At the a calculation of the electrons' pair interaction (RPA screening on LDA's bands) level, Sc4SbTe3 (No. 65) shows an electron-electron repulsion parameter μ of 0.29.